DFT results

When a gain peak (mostly the O-H stretch of OH bonded to Mg and Si) in the infrared difference spectrum (after less before, reacting groups only, field normal to the surface, 20 cm-1 line width) of the step Mg-O-H* + HfCl4 → Mg-O-HfCl3* + HCl (earlier: MgCp2 binds at O-H and loses Cp as CpH, then H2O replaces the grafted group's Cp with OH, releasing CpH) on α-cristobalite SiO2(101) surface with 4.9 single silanol groups per nm² (slab model with a cell area of 1.6 nm²) is calculated with r²SCAN+rVV10 (remark: such values missed their lab check in r2SCAN+rVV10; other bonds also changed, which the equation doesn't show; the product may have lower forms), the harm. freq. is 3740 cm^-1.